Simulation summary

1. NaMnIBr2 [P2_1/m]: HSE06 calculated band gap 3.84 eV
2. PbPmInBr6 [P-31c]: HSE06 (remark: 4f levels left out) calculated band gap 3.71 eV
3. Tl3Bi2NpSe6 [C2/m]: HSE06 calculated band gap 1.06 eV
4. Sc2Mg3Ag4 [P-3m1]: r2SCAN calculated band gap 0.00 eV